First-principles data

CuHg2AlS4 in I-42m
functional: the study of doping limits (r2SCAN+rVV10, against HSE06's band edges)
p-type doping limit above the VBM: 0.49 eV
CBM energy minus n-type Fermi-level pinning energy: 0.23 eV
higher of the two doping limits, each measured into the gap from its band edge: 0.49 eV